Calculated properties

[HSE06 + SOC] trirutile MgTa2O6, p-type carriers: Seebeck coefficient at 600 K (doping 1e+18 per cm³) = 663 μV/K, Seebeck coefficient at 600 K (doping 1e+19 per cm³) = 465 μV/K, Seebeck coefficient at 600 K (doping 1e+20 per cm³) = 270 μV/K, Seebeck coefficient at 600 K (doping 1e+21 per cm³) = 102 μV/K
[HSE06 + SOC] Al2CS (I-42d, no. 122), electron transport: Seebeck coefficient at 600 K (doping 1e+18 per cm³) = -448 μV/K, Seebeck coefficient at 600 K (doping 1e+19 per cm³) = -256 μV/K, Seebeck coefficient at 600 K (doping 1e+20 per cm³) = -112 μV/K
[HSE06 + SOC] 1T-ZrTe2, p-type carriers: Seebeck coefficient at 600 K (doping 1e+18 per cm³) = -29 μV/K, Seebeck coefficient at 600 K (doping 1e+19 per cm³) = -29 μV/K, Seebeck coefficient at 600 K (doping 1e+20 per cm³) = -24 μV/K, Seebeck coefficient at 600 K (doping 1e+21 per cm³) = 23 μV/K
[r²SCAN + SOC] Al2Ge2O7 (C2/c, no. 15), electron transport: Seebeck coefficient at 600 K (doping 1e+18 per cm³) = -468 μV/K, Seebeck coefficient at 600 K (doping 1e+19 per cm³) = -273 μV/K, Seebeck coefficient at 600 K (doping 1e+20 per cm³) = -106 μV/K
[r²SCAN + SOC] Hg2Cd3SeS4 (I-4m2, no. 119), p-type carriers (remark: The undoped crystal's own electrons and holes change the coefficient by 10 μV/K or more up to 10¹⁸ per cm³ at 600 K and up to 10¹⁹ at 900 K, and the second set's often at heavier doping and lower temperature too. Those values, of which some even have their sign reversed, hang on the gap, and on giving electrons and holes the same relaxation time. r2SCAN usually makes a gap too narrow. HSE06 gives these bands a gap of 0.99 eV): Seebeck coefficient at 600 K (doping 1e+18 per cm³) = 438 μV/K, Seebeck coefficient at 600 K (doping 1e+19 per cm³) = 462 μV/K, Seebeck coefficient at 600 K (doping 1e+20 per cm³) = 269 μV/K, Seebeck coefficient at 600 K (doping 1e+21 per cm³) = 89 μV/K
[HSE06 + SOC] CuMg2GaSe4 (I-42m, no. 121), electron transport: Seebeck coefficient at 600 K (doping 1e+18 per cm³) = -362 μV/K, Seebeck coefficient at 600 K (doping 1e+19 per cm³) = -177 μV/K, Seebeck coefficient at 600 K (doping 1e+20 per cm³) = -60 μV/K
[r²SCAN + SOC] MgZn2BeO4 (I-42m), electrons: Seebeck coefficient at 600 K (doping 1e+18 per cm³) = -440 μV/K, Seebeck coefficient at 600 K (doping 1e+19 per cm³) = -247 μV/K, Seebeck coefficient at 600 K (doping 1e+20 per cm³) = -90 μV/K
[r²SCAN + SOC] ScF3 (P6/mmm), holes: Seebeck coefficient at 600 K (doping 1e+18 per cm³) = 834 μV/K, Seebeck coefficient at 600 K (doping 1e+19 per cm³) = 636 μV/K, Seebeck coefficient at 600 K (doping 1e+20 per cm³) = 438 μV/K, Seebeck coefficient at 600 K (doping 1e+21 per cm³) = 239 μV/K